First-principles data

Nb$_{2}$H (C222) by HSE06 (remark: without LO-TO splitting) -> ω$_{max}$(Γ) 1439 cm^-1
SnRhCoMn (Pmmm) by MACE-MPA-0 (machine-learned potential) (remark: without LO-TO splitting) -> ω$_{max}$(Γ) 240 cm^-1
Al$_{2}$Sc$_{3}$N$_{5}$ (C2/m) by PBEsol (remark: without LO-TO splitting) -> ω$_{max}$(Γ) 678 cm^-1
B20 AlPt (P2$_{1}$3), +3.6% uniaxial strain along [111], other dimensions held by MACE-MPA-0 (machine-learned potential) (remark: without LO-TO splitting) -> ω$_{max}$(Γ) 278 cm^-1
In$_{2}$Ag$_{3}$Ge (P6/mmm) by r2SCAN (remark: without LO-TO splitting) -> ω$_{max}$(Γ) 199 cm^-1
SnInCuTe$_{3}$Se (P1) by PET-OMAD-S (machine-learned potential) (remark: without LO-TO splitting) -> ω$_{max}$(Γ) 200 cm^-1
In$_{2}$MnSc$_{3}$ (P4/mmm) by PBEsol (remark: without LO-TO splitting) -> ω$_{max}$(Γ) 256 cm^-1
AgAu2Cu9 (P-3m1) by PBEsol (remark: without LO-TO splitting) -> ω$_{max}$(Γ) 232 cm^-1